Computed values

According to r²SCAN+rVV10, La4SbAs2S [Imma] has a field gradient Vzz (Sb) of 1.23 ×10²¹ V/m², a field gradient's asymmetry (Sb) of 0.79, a quadrupole coupling size (Sb) of 16.2 MHz, a highest NQR line (Sb) of 4.43 MHz, a field gradient Vzz (S) of 0.81 ×10²¹ V/m² and a field gradient's asymmetry (S) of 0.63.
At the r2SCAN meta-GGA level, Rb4U5O16Cl2 [P21/c] shows a field gradient Vzz (Cl) of 4.92 ×10²¹ V/m², a field gradient's asymmetry (Cl) of 0.23, a quadrupole coupling size (Cl) of 9.71 MHz and a highest NQR line (Cl) of 4.90 MHz.
At the r2SCAN meta-GGA level, Ag2PtF6 [P42/mnm] shows a field gradient Vzz (Ag) of 1.34 ×10²¹ V/m² and a field gradient's asymmetry (Ag) of 0.74.
According to r²SCAN+rVV10, C13H10ClNO2 [P-1] has a field gradient Vzz (N) of -8.35 ×10²¹ V/m², a field gradient's asymmetry (N) of 0.41, a quadrupole coupling size (N) of 4.13 MHz, a highest NQR line (N) of 3.52 MHz, a field gradient Vzz (Cl) of 34.6 ×10²¹ V/m² and a field gradient's asymmetry (Cl) of 0.09.
At the r2SCAN meta-GGA level, SrPd6Bi4 [P-6m2] shows a field gradient Vzz (Sr) of -2.49 ×10²¹ V/m², a field gradient's asymmetry (Sr) of 0.00, a quadrupole coupling size (Sr) of 18.4 MHz and a highest NQR line (Sr) of 3.07 MHz.
According to r2SCAN meta-GGA, Sc2AgAl2 [C2/m] has a field gradient Vzz (Ag) of 10.9 ×10²¹ V/m² and a field gradient's asymmetry (Ag) of 0.09.
According to r2SCAN meta-GGA, Sr5In4Sn [P4/mmm] has a field gradient Vzz (Sn) of -7.06 ×10²¹ V/m² and a field gradient's asymmetry (Sn) of 0.00.
At the r2SCAN meta-GGA level, SrPt4Ga2Al [R-3m] shows a field gradient Vzz (Sr) of -2.87 ×10²¹ V/m², a field gradient's asymmetry (Sr) of 0.00, a quadrupole coupling size (Sr) of 21.2 MHz, a highest NQR line (Sr) of 3.53 MHz, a field gradient Vzz (Ga) of 9.95 ×10²¹ V/m² and a field gradient's asymmetry (Ga) of 0.00.